zinc-blende Si0.5Ge0.5 by LDA -> energy relative to the I-4m2 phase -279.8 meV per atom